DFT results

- Al2O3(0001) (α phase, clean surface), surface O atom (bonded to 2 Al, and to Mo of the adsorbate; 0.1 Å below the adsorbate-free surface's top heavy atom) beside the adsorbed product of the step MoCl5 → MoCl4* + Cl*, adsorption density 0.73 nm⁻²: r2SCAN ΔSCF on r2SCAN+rVV10 geometries (remark: its lab check passed, but had no case like this; the product may have lower forms) BE(O 1s) relative to E_vac of the surface prior to adsorption (single-line experimental calibration) 535.65 eV, O 1s chemical shift referenced to the substrate's own O 1s line 0.31 eV, initial-state O 1s chemical shift referenced to the substrate signal 1.31 eV, final-state relaxation term in BE(O 1s) − BE(substrate O 1s) -1.00 eV
- hydroxylated α-cristobalite SiO2(101) (single silanols, 4.9 OH/nm²), surface O atom (bonded to Si, and to Hf of the adsorbate; 0.3 Å below the adsorbate-free surface's top heavy atom) beside the adsorbed product of the step O-Hf(C5H5)(NMe2)2* + H → O-Hf(C5H5)(NMe2)* + HNMe2 (earlier: HfCp(NMe2)3 binds at O-H and loses NMe2 as HNMe2), adsorption density 0.61 nm⁻²: r2SCAN ΔSCF on r2SCAN+rVV10 geometries (remark: its lab check passed, but had no case like this; the product may have lower forms) BE(O 1s) relative to E_vac of the surface prior to adsorption (single-line experimental calibration) 536.44 eV, O 1s chemical shift referenced to the substrate's own O 1s line -1.53 eV, initial-state O 1s chemical shift referenced to the substrate signal -0.86 eV, final-state relaxation term in BE(O 1s) − BE(substrate O 1s) -0.67 eV
- Si(111) with a full monolayer of CH3 in on-top sites, O atom (in CO2; bonded to C) of reacted CO2 (turned into C2H3O2 (with CH3 from the slab, on Si)), adsorption density 0.87 nm⁻²: HSE06 ΔSCF on r2SCAN+rVV10 geometries (remark: other products may be lower; less sure, as electrons probably drifted into a level that the hole pulls down) BE(O 1s) relative to E_vac of the surface prior to adsorption (single-line experimental calibration) 535.75 eV
- a-SiO2 between two Mo(110) contacts (1.8 extra O/nm²), O atom (bonded to 1 Si at 1.60 Å and 1 Mo at 1.95 Å with an angle of 151°; 2.0 Å into the amorphous SiO2 from the electrode's outer plane) in a stack: LAK ΔSCF on r2SCAN geometries (remark: atoms' shifts narrowly missed their lab check; one small model of the interface; the stack has a lower, rebuilt form; the oxide's binding energies are probably too high) O 1s core-electron binding energy (CEBE) from the Fermi level, with one-line calibration to experiment 530.44 eV